Relaxed structures from a DFT study of a Si vacancy near the interface of pseudomorphic Si0.5Ge0.5 on Si(001)

They can include metastable forms and reference structures, such as a clean host or a free molecule. Learned potentials proposed many of the starting structures, and made any amorphous part.

A periodic cell (Ge60Si179, charge -4), relaxed in r2SCAN:
239
Lattice="12.174 0 0 0 12.174 0 0 0 33.1968" pbc="T T T"
Ge 7.911 0.592 0.693
Si 11.591 1.816 0.676
Si 3.047 3.019 0.732
Si 6.675 4.262 0.673
Ge 10.345 5.469 0.67
Ge 1.833 6.669 0.722
Si 5.466 7.963 0.692
Ge 9.117 9.161 0.704
Ge 0.629 10.309 0.703
Si 4.27 11.571 0.73
Ge 0.022 0.022 2.12
Si 3.648 1.207 2.12
Ge 7.246 2.45 2.115
Ge 10.993 3.626 2.106
Si 2.411 4.814 2.119
Ge 6.073 6.108 2.059
Ge 9.783 7.318 2.139
Si 1.225 8.499 2.136
Si 4.891 9.763 2.104
Si 8.478 10.96 2.134
Si 1.856 0.626 3.526
Si 5.438 1.798 3.526
Ge 9.12 3.051 3.533
Si 0.62 4.268 3.529
Ge 4.223 5.484 3.51
Ge 7.893 6.741 3.54
Si 11.631 7.891 3.532
Ge 3.051 9.162 3.523
Si 6.678 10.373 3.521
Ge 10.312 11.567 3.52
Si 6.071 0.009 4.913
Si 0.015 6.074 4.899
Si 3.639 7.316 4.912
Si 7.281 8.578 4.912
Ge 10.986 9.714 4.923
Si 2.457 11.018 4.92
Ge 9.713 1.222 5.007
Ge 1.208 2.439 4.957
Ge 4.852 3.627 4.955
Ge 8.488 4.884 4.979
Si 7.835 0.634 6.347
Ge 1.833 6.681 6.326
Ge 5.464 7.923 6.304
Ge 9.113 9.114 6.347
Si 4.255 11.62 6.294
Si 11.558 1.84 6.398
Si 3.022 3.075 6.379
Si 6.673 4.237 6.369
Ge 10.384 5.499 6.367
Ge 0.636 10.444 6.356
Si 7.244 2.434 7.737
Ge 4.837 9.799 7.716
Si 12.17 0.068 7.812
Ge 3.641 1.24 7.766
Si 10.969 3.65 7.754
Si 2.448 4.87 7.764
Ge 6.069 6.07 7.771
Si 9.708 7.3 7.782
Ge 1.191 8.545 7.758
Ge 8.541 11.015 7.753
Ge 9.1 3.047 9.108
Si 7.907 6.714 9.144
Si 1.805 0.66 9.195
Si 5.463 1.901 9.171
Ge 0.613 4.271 9.181
Si 4.228 5.471 9.171
Ge 11.513 7.933 9.207
Ge 3.022 9.181 9.203
Ge 6.681 10.393 9.17
Si 10.371 11.589 9.177
Ge 6.091 0.094 10.59
Ge 9.73 1.231 10.595
Si 1.252 2.461 10.613
Si 4.807 3.677 10.572
Ge 8.475 4.897 10.56
Si 0.02 6.106 10.592
Ge 3.64 7.288 10.607
Ge 7.295 8.518 10.581
Si 10.907 9.788 10.581
Si 2.388 11.03 10.561
Si 7.912 0.656 12.03
Ge 11.596 1.876 12.029
Si 3.028 3.115 12.016
Ge 6.615 4.277 12.018
Ge 10.351 5.513 11.965
Si 1.802 6.678 12.006
Si 5.475 7.909 11.991
Si 9.105 9.211 11.969
Ge 0.578 10.396 11.972
Ge 4.202 11.643 11.974
Ge 4.872 9.756 13.348
Si 12.153 0.026 13.412
Si 3.631 1.303 13.374
Si 7.305 2.456 13.403
Si 2.4 4.915 13.449
Ge 9.669 7.364 13.363
Ge 1.199 8.516 13.39
Si 8.548 11.011 13.366
Ge 10.973 3.738 13.495
Ge 5.966 6.132 13.503
Ge 1.817 0.684 14.774
Ge 5.449 1.889 14.812
Si 9.086 3.081 14.791
Si 7.889 6.68 14.792
Ge 11.509 7.917 14.826
Ge 3.075 9.104 14.823
Ge 6.725 10.4 14.778
Si 10.351 11.569 14.764
Si 0.617 4.437 14.906
Si 4.094 5.601 14.956
Si 6.064 0.031 16.201
Ge 9.727 1.227 16.16
Ge 1.207 2.542 16.222
Si 4.803 3.741 16.214
Si 8.496 4.872 16.171
Ge 7.323 8.507 16.196
Si 10.972 9.792 16.172
Ge 2.412 10.985 16.195
Ge 0.135 6.279 16.45
Si 3.431 7.396 16.451
Si 6.671 4.286 17.538
Si 10.332 5.431 17.525
Si 5.444 7.925 17.545
Si 7.894 0.593 17.559
Si 11.584 1.752 17.579
Si 3.007 3.234 17.638
Si 9.191 9.113 17.556
Si 0.683 10.058 17.554
Si 4.263 11.606 17.574
Si 1.547 7.685 18.332
Si 0.058 12.007 18.846
Si 3.633 1.296 18.902
Si 7.298 2.439 18.894
Si 10.968 3.609 18.911
Si 2.343 5.171 18.944
Si 6.065 6.097 18.92
Si 9.768 7.248 18.908
Si 4.881 9.744 18.92
Si 8.542 10.929 18.902
Si 11.769 7.759 20.05
Si 2.991 8.919 20.059
Si 1.837 0.533 20.23
Si 10.399 11.497 20.237
Si 5.485 1.81 20.265
Si 9.141 3.005 20.259
Si 0.64 4.216 20.265
Si 4.255 5.441 20.289
Si 7.923 6.673 20.252
Si 6.721 10.32 20.262
Si 11.058 9.595 21.482
Si 2.444 10.797 21.483
Si 9.763 1.157 21.598
Si 1.225 2.363 21.595
Si 4.889 3.622 21.633
Si 8.533 4.839 21.616
Si 0 6.035 21.607
Si 3.693 7.287 21.613
Si 7.328 8.489 21.621
Si 6.102 12.141 21.608
Si 1.846 6.654 22.948
Si 9.211 9.072 22.909
Si 0.635 10.281 22.909
Si 4.247 11.476 22.902
Si 7.936 0.564 22.966
Si 11.579 1.779 22.968
Si 3.049 2.99 22.961
Si 6.716 4.224 22.985
Si 10.362 5.44 22.979
Si 5.504 7.882 22.985
Si 3.657 1.142 24.29
Si 7.332 2.39 24.333
Si 10.97 3.609 24.332
Si 2.448 4.829 24.318
Si 6.108 6.053 24.342
Si 9.758 7.268 24.33
Si 1.236 8.478 24.312
Si 4.89 9.708 24.326
Si 8.569 10.895 24.296
Si 0.021 12.107 24.296
Si 1.837 0.563 25.671
Si 5.486 1.771 25.666
Si 9.15 3.003 25.702
Si 0.624 4.229 25.689
Si 4.272 5.437 25.688
Si 7.934 6.665 25.699
Si 11.587 7.883 25.688
Si 3.058 9.097 25.681
Si 6.73 10.311 25.672
Si 10.373 11.523 25.679
Si 1.234 2.397 27.041
Si 4.883 3.603 27.039
Si 3.661 7.269 27.046
Si 2.45 10.923 27.045
Si 6.112 12.135 27.041
Si 9.762 1.174 27.053
Si 8.539 4.835 27.059
Si 0.015 6.057 27.055
Si 7.317 8.491 27.055
Si 10.972 9.706 27.056
Si 7.927 0.581 28.413
Si 11.586 1.799 28.414
Si 3.057 3.014 28.41
Si 6.705 4.224 28.413
Si 10.362 5.452 28.421
Si 1.839 6.675 28.419
Si 5.485 7.882 28.41
Si 9.14 9.108 28.421
Si 0.625 10.329 28.414
Si 4.278 11.538 28.406
Si 3.665 1.191 29.777
Si 7.313 2.403 29.785
Si 10.972 3.625 29.784
Si 2.45 4.847 29.779
Si 6.088 6.054 29.777
Si 9.741 7.279 29.784
Si 1.229 8.508 29.783
Si 4.877 9.711 29.771
Si 8.529 10.937 29.786
Si 0.024 12.155 29.785
Si 9.14 3.023 31.145
Si 0.628 4.239 31.146
Si 7.905 6.679 31.146
Si 11.569 7.905 31.137
Si 3.057 9.12 31.149
Si 6.692 10.334 31.141
Si 10.364 11.56 31.138
Si 1.848 0.592 31.16
Si 5.477 1.812 31.153
Si 4.267 5.462 31.16
Si 9.773 1.208 32.511
Si 1.242 2.422 32.526
Si 4.853 3.631 32.53
Si 8.49 4.841 32.497
Si 0.011 6.077 32.48
Si 3.673 7.304 32.516
Si 7.281 8.509 32.505
Si 10.961 9.734 32.49
Si 2.479 10.946 32.523
Si 6.061 12.15 32.508

A periodic cell (Ge60Si179, charge -3, net moment 1 μB), relaxed in r2SCAN:
239
Lattice="12.174 0 0 0 12.174 0 0 0 33.1968" pbc="T T T"
Ge 7.908 0.596 0.697
Si 11.588 1.819 0.682
Si 3.043 3.023 0.737
Si 6.672 4.267 0.678
Ge 10.344 5.473 0.673
Ge 1.831 6.673 0.724
Si 5.464 7.967 0.695
Ge 9.116 9.164 0.708
Ge 0.626 10.312 0.706
Si 4.266 11.574 0.732
Ge 0.023 0.022 2.119
Si 3.65 1.209 2.12
Ge 7.247 2.453 2.116
Ge 10.994 3.63 2.107
Si 2.412 4.817 2.119
Ge 6.072 6.11 2.061
Ge 9.783 7.319 2.138
Si 1.225 8.499 2.134
Si 4.891 9.764 2.105
Si 8.479 10.963 2.135
Si 1.86 0.618 3.523
Si 5.442 1.794 3.525
Ge 9.123 3.045 3.53
Si 0.623 4.261 3.528
Ge 4.226 5.479 3.509
Ge 7.896 6.733 3.536
Si 11.633 7.883 3.528
Ge 3.054 9.153 3.519
Si 6.68 10.366 3.519
Ge 10.316 11.559 3.517
Si 6.077 0 4.908
Si 0.021 6.067 4.897
Si 3.644 7.309 4.911
Si 7.283 8.567 4.905
Ge 10.989 9.704 4.918
Si 2.462 11.008 4.915
Ge 9.721 1.214 5
Ge 1.218 2.431 4.951
Ge 4.858 3.621 4.951
Ge 8.494 4.876 4.974
Si 7.845 0.619 6.336
Ge 1.841 6.665 6.323
Ge 5.471 7.91 6.3
Ge 9.117 9.094 6.335
Ge 0.642 10.423 6.346
Si 4.263 11.602 6.287
Si 11.571 1.82 6.386
Si 3.031 3.06 6.373
Si 6.682 4.224 6.363
Ge 10.391 5.482 6.358
Si 7.259 2.418 7.725
Si 10.986 3.63 7.738
Ge 4.849 9.784 7.712
Ge 8.546 10.993 7.736
Si 0.004 0.043 7.796
Ge 3.652 1.22 7.754
Si 2.46 4.853 7.759
Ge 6.079 6.056 7.762
Si 9.716 7.282 7.769
Ge 1.199 8.527 7.752
Ge 9.122 3.019 9.09
Si 7.919 6.695 9.134
Si 1.816 0.626 9.173
Si 5.48 1.872 9.154
Ge 0.624 4.245 9.169
Si 4.243 5.448 9.162
Ge 11.521 7.908 9.195
Ge 3.033 9.158 9.193
Ge 6.695 10.375 9.163
Si 10.377 11.554 9.154
Si 4.832 3.646 10.549
Ge 8.507 4.871 10.533
Ge 6.104 0.073 10.587
Ge 9.734 1.189 10.567
Si 1.262 2.422 10.585
Si 0.029 6.081 10.578
Ge 3.656 7.266 10.595
Ge 7.311 8.5 10.572
Si 10.914 9.761 10.568
Si 2.401 11.005 10.551
Si 7.93 0.626 12.025
Ge 11.601 1.815 11.985
Si 3.051 3.054 11.972
Ge 6.661 4.226 11.979
Ge 10.363 5.495 11.959
Si 1.816 6.645 11.983
Si 5.491 7.888 11.979
Si 9.118 9.19 11.967
Ge 0.587 10.368 11.953
Ge 4.217 11.61 11.966
Ge 4.89 9.73 13.349
Si 3.641 1.263 13.369
Si 7.329 2.426 13.404
Ge 10.961 3.665 13.431
Si 2.429 4.851 13.379
Ge 6.043 6.085 13.434
Ge 9.684 7.347 13.372
Ge 1.216 8.489 13.363
Si 8.56 10.986 13.371
Si 12.159 12.163 13.4
Ge 1.829 0.61 14.764
Ge 5.471 1.834 14.801
Si 9.104 3.067 14.802
Si 0.635 4.294 14.788
Si 4.192 5.477 14.82
Si 7.9 6.673 14.805
Ge 11.525 7.946 14.814
Ge 3.074 9.09 14.805
Ge 6.738 10.377 14.786
Si 10.364 11.546 14.769
Ge 9.734 1.208 16.171
Ge 1.217 2.47 16.204
Si 4.851 3.688 16.191
Si 8.53 4.88 16.186
Ge 0.063 6.109 16.231
Si 3.591 7.26 16.238
Ge 7.315 8.496 16.225
Si 10.996 9.796 16.215
Ge 2.38 10.924 16.235
Si 6.062 12.166 16.217
Si 6.692 4.285 17.541
Si 7.887 0.587 17.569
Si 11.58 1.761 17.596
Si 3.05 3.126 17.594
Si 10.355 5.473 17.567
Si 5.42 7.912 17.572
Si 9.192 9.127 17.573
Si 4.248 11.553 17.584
Si 1.743 7.024 17.693
Si 0.67 10.029 17.661
Si 3.635 1.24 18.914
Si 7.296 2.442 18.903
Si 10.971 3.631 18.918
Si 2.407 5.027 18.887
Si 6.107 6.108 18.926
Si 8.499 10.929 18.927
Si 0.033 12.021 18.871
Si 9.902 7.341 18.957
Si 4.716 9.689 18.967
Si 7.985 6.723 20.244
Si 11.877 7.999 20.188
Si 2.739 9.02 20.19
Si 1.809 0.571 20.261
Si 5.47 1.831 20.271
Si 9.133 3.039 20.269
Si 0.627 4.292 20.266
Si 4.255 5.511 20.279
Si 6.63 10.312 20.251
Si 10.359 11.53 20.268
Si 9.744 1.198 21.615
Si 1.217 2.43 21.598
Si 4.863 3.667 21.622
Si 8.534 4.881 21.618
Si 0.008 6.133 21.609
Si 3.629 7.352 21.614
Si 7.309 8.516 21.625
Si 10.99 9.686 21.6
Si 2.433 10.899 21.6
Si 6.077 12.159 21.616
Si 7.913 0.596 22.974
Si 11.568 1.829 22.975
Si 3.038 3.036 22.977
Si 6.7 4.268 22.976
Si 10.368 5.485 22.973
Si 1.836 6.682 22.99
Si 5.473 7.906 22.975
Si 9.148 9.129 22.97
Si 0.604 10.356 22.984
Si 4.244 11.552 22.969
Si -0.001 0.003 24.345
Si 3.654 1.209 24.334
Si 7.308 2.431 24.332
Si 10.957 3.655 24.339
Si 2.436 4.86 24.349
Si 6.088 6.087 24.345
Si 9.74 7.302 24.34
Si 1.218 8.52 24.337
Si 4.875 9.736 24.336
Si 8.526 10.947 24.34
Si 1.828 0.613 25.703
Si 5.48 1.824 25.697
Si 9.133 3.038 25.702
Si 0.608 4.258 25.708
Si 4.264 5.468 25.706
Si 7.918 6.689 25.706
Si 11.567 7.914 25.704
Si 3.046 9.128 25.698
Si 6.697 10.345 25.702
Si 10.347 11.568 25.706
Si 9.737 1.215 27.071
Si 1.22 2.436 27.07
Si 4.877 3.646 27.068
Si 8.525 4.862 27.069
Si 0 6.088 27.069
Si 3.651 7.301 27.06
Si 7.305 8.517 27.065
Si 10.956 9.739 27.068
Si 2.438 10.956 27.059
Si 6.087 12.172 27.062
Si 7.909 0.606 28.43
Si 11.569 1.825 28.43
Si 3.048 3.045 28.43
Si 6.7 4.253 28.434
Si 10.35 5.473 28.432
Si 1.828 6.699 28.43
Si 5.477 7.904 28.422
Si 9.127 9.131 28.431
Si 0.614 10.352 28.424
Si 4.26 11.566 28.425
Si 0.011 0.002 29.793
Si 3.651 1.216 29.793
Si 7.3 2.425 29.801
Si 10.962 3.648 29.797
Si 2.442 4.873 29.793
Si 6.082 6.08 29.792
Si 9.731 7.3 29.791
Si 1.22 8.53 29.79
Si 4.869 9.733 29.779
Si 8.518 10.958 29.796
Si 11.562 7.918 31.142
Si 6.684 10.348 31.149
Si 10.356 11.572 31.146
Si 1.836 0.606 31.168
Si 5.467 1.826 31.165
Si 9.132 3.035 31.156
Si 0.621 4.253 31.155
Si 4.262 5.479 31.169
Si 7.9 6.695 31.156
Si 3.051 9.133 31.154
Si 9.768 1.219 32.519
Si 1.236 2.435 32.533
Si 4.847 3.646 32.538
Si 8.486 4.854 32.505
Si 0.006 6.09 32.486
Si 3.669 7.318 32.523
Si 7.278 8.522 32.512
Si 10.956 9.745 32.496
Si 2.473 10.958 32.528
Si 6.056 12.163 32.515

A periodic cell (Ge60Si179, charge -3, net moment 1 μB), relaxed in r2SCAN:
239
Lattice="12.174 0 0 0 12.174 0 0 0 33.1968" pbc="T T T"
Ge 7.905 0.602 0.695
Si 11.584 1.826 0.678
Si 3.04 3.029 0.733
Si 6.669 4.273 0.675
Ge 10.341 5.478 0.673
Ge 1.83 6.677 0.723
Si 5.463 7.973 0.693
Ge 9.114 9.171 0.705
Ge 0.625 10.319 0.704
Si 4.264 11.58 0.729
Ge 0.022 0.028 2.118
Si 3.649 1.213 2.119
Ge 7.247 2.457 2.116
Ge 10.994 3.633 2.109
Si 2.413 4.82 2.121
Ge 6.073 6.114 2.061
Ge 9.783 7.323 2.139
Si 1.225 8.502 2.135
Si 4.89 9.768 2.104
Si 8.478 10.966 2.135
Si 1.863 0.612 3.525
Si 5.444 1.788 3.527
Ge 9.126 3.04 3.533
Si 0.629 4.254 3.532
Ge 4.23 5.472 3.513
Ge 7.899 6.726 3.54
Si 11.636 7.876 3.531
Ge 3.057 9.145 3.523
Si 6.682 10.358 3.522
Ge 10.319 11.554 3.518
Si 0.027 6.057 4.903
Si 3.648 7.298 4.919
Si 7.285 8.557 4.913
Ge 10.993 9.696 4.919
Si 2.467 10.999 4.918
Si 6.081 12.166 4.912
Ge 9.726 1.207 5.004
Ge 1.228 2.421 4.958
Ge 4.866 3.612 4.96
Ge 8.499 4.867 4.981
Si 7.853 0.602 6.342
Ge 1.848 6.643 6.334
Ge 5.476 7.888 6.313
Ge 9.124 9.078 6.339
Si 4.27 11.584 6.294
Si 11.58 1.803 6.391
Si 3.045 3.039 6.387
Si 6.692 4.206 6.375
Ge 10.402 5.462 6.367
Ge 0.649 10.404 6.35
Si 7.273 2.396 7.738
Si 10.999 3.606 7.749
Ge 4.855 9.765 7.722
Ge 8.555 10.975 7.742
Si 0.013 0.023 7.802
Ge 3.669 1.196 7.772
Si 2.467 4.826 7.775
Ge 6.083 6.031 7.781
Si 9.727 7.264 7.774
Ge 1.208 8.507 7.759
Ge 9.142 2.984 9.106
Si 7.933 6.672 9.141
Si 1.826 0.595 9.184
Si 5.506 1.837 9.177
Ge 0.636 4.207 9.192
Si 4.249 5.407 9.187
Ge 11.532 7.88 9.204
Ge 3.041 9.128 9.204
Ge 6.706 10.352 9.171
Si 10.391 11.525 9.162
Ge 8.524 4.844 10.533
Ge 6.14 0.038 10.62
Ge 9.758 1.15 10.588
Si 1.271 2.376 10.613
Si 4.837 3.595 10.58
Si 0.043 6.051 10.589
Ge 3.664 7.234 10.608
Ge 7.326 8.478 10.579
Si 10.932 9.733 10.579
Si 2.41 10.974 10.563
Ge 11.622 1.745 12.028
Si 3.055 2.984 12.015
Ge 6.684 4.188 11.978
Ge 10.377 5.458 11.967
Si 1.825 6.612 12.002
Si 5.506 7.861 11.98
Si 9.136 9.162 11.979
Ge 0.602 10.328 11.974
Ge 4.229 11.584 11.971
Si 7.982 0.568 12.07
Ge 4.902 9.706 13.341
Si 3.627 1.181 13.433
Si 7.354 2.39 13.405
Ge 10.969 3.616 13.429
Si 2.436 4.805 13.388
Ge 6.063 6.051 13.423
Ge 9.7 7.316 13.372
Ge 1.234 8.455 13.391
Si 8.64 10.931 13.443
Si 0.01 12.088 13.468
Ge 5.49 1.813 14.789
Si 9.128 3.008 14.813
Si 0.644 4.211 14.789
Si 4.215 5.441 14.803
Si 7.913 6.644 14.798
Ge 11.525 7.923 14.83
Ge 3.091 9.107 14.819
Ge 6.746 10.364 14.772
Ge 1.843 0.456 14.887
Si 10.465 11.407 14.911
Ge 9.783 1.148 16.19
Ge 1.226 2.393 16.219
Si 4.861 3.663 16.178
Si 8.533 4.837 16.172
Ge 0.037 6.037 16.185
Si 3.623 7.244 16.182
Ge 7.303 8.481 16.194
Si 6.098 12.169 16.2
Si 11.163 9.647 16.438
Ge 2.311 10.735 16.466
Si 6.687 4.278 17.531
Si 9.163 9.107 17.544
Si 4.276 11.594 17.546
Si 7.908 0.584 17.564
Si 11.626 1.645 17.637
Si 3.047 3.136 17.576
Si 10.348 5.418 17.556
Si 1.738 6.994 17.563
Si 5.418 7.922 17.552
Si 0.89 9.358 18.341
Si 3.638 1.262 18.907
Si 7.297 2.443 18.894
Si 10.975 3.568 18.905
Si 2.381 5.045 18.855
Si 6.065 6.108 18.9
Si 9.739 7.286 18.912
Si 4.85 9.78 18.92
Si 8.54 10.937 18.919
Si 0.101 11.873 18.943
Si 11.621 8.121 20.061
Si 2.845 9.278 20.058
Si 0.598 4.336 20.231
Si 4.213 5.55 20.245
Si 1.799 0.656 20.269
Si 5.462 1.868 20.261
Si 9.118 3.061 20.263
Si 7.895 6.717 20.255
Si 6.692 10.362 20.262
Si 10.355 11.601 20.282
Si 12.171 6.245 21.486
Si 3.555 7.447 21.491
Si 6.078 0.03 21.614
Si 9.719 1.246 21.626
Si 1.208 2.506 21.598
Si 4.844 3.713 21.603
Si 8.509 4.902 21.61
Si 7.289 8.545 21.623
Si 10.918 9.757 21.612
Si 2.442 11.009 21.608
Si 10.365 5.568 22.905
Si 1.803 6.764 22.915
Si 5.405 7.97 22.912
Si 0.592 10.391 22.948
Si 7.895 0.644 22.983
Si 11.557 1.88 22.961
Si 3.028 3.093 22.971
Si 6.676 4.305 22.968
Si 9.11 9.158 22.988
Si 4.252 11.605 22.98
Si 12.161 0.041 24.319
Si 3.641 1.263 24.331
Si 7.282 2.477 24.333
Si 10.953 3.728 24.293
Si 2.414 4.936 24.301
Si 6.042 6.145 24.299
Si 9.724 7.334 24.332
Si 1.198 8.567 24.314
Si 4.857 9.774 24.329
Si 8.503 10.989 24.342
Si 1.812 0.648 25.687
Si 5.463 1.865 25.7
Si 9.126 3.097 25.669
Si 0.598 4.313 25.676
Si 4.238 5.519 25.68
Si 7.883 6.729 25.675
Si 11.554 7.95 25.689
Si 3.026 9.164 25.684
Si 6.679 10.374 25.699
Si 10.338 11.604 25.69
Si 9.73 1.263 27.043
Si 1.205 2.48 27.043
Si 8.498 4.903 27.046
Si 2.423 10.992 27.048
Si 6.07 0.03 27.056
Si 4.852 3.692 27.052
Si 12.162 6.125 27.056
Si 3.635 7.339 27.051
Si 7.293 8.548 27.057
Si 10.945 9.775 27.056
Si 7.903 0.64 28.41
Si 11.559 1.861 28.411
Si 3.031 3.076 28.416
Si 6.682 4.283 28.42
Si 10.331 5.506 28.412
Si 1.816 6.727 28.422
Si 5.465 7.932 28.415
Si 9.119 9.157 28.421
Si 0.603 10.38 28.415
Si 4.247 11.592 28.418
Si 0.002 0.033 29.78
Si 3.638 1.244 29.781
Si 7.287 2.452 29.787
Si 10.946 3.678 29.782
Si 2.429 4.899 29.787
Si 6.071 6.105 29.785
Si 9.723 7.326 29.784
Si 1.211 8.556 29.784
Si 4.859 9.758 29.773
Si 8.512 10.988 29.781
Si 9.122 3.054 31.145
Si 0.608 4.273 31.146
Si 7.894 6.713 31.15
Si 11.556 7.935 31.137
Si 6.68 10.368 31.139
Si 10.35 11.592 31.137
Si 1.828 0.625 31.16
Si 5.458 1.843 31.155
Si 4.253 5.495 31.163
Si 3.044 9.15 31.15
Si 6.05 0.004 32.509
Si 9.761 1.236 32.512
Si 1.228 2.451 32.526
Si 4.841 3.659 32.533
Si 8.48 4.869 32.5
Si 0.001 6.106 32.484
Si 3.664 7.332 32.519
Si 7.274 8.54 32.506
Si 10.951 9.762 32.491
Si 2.467 10.974 32.523
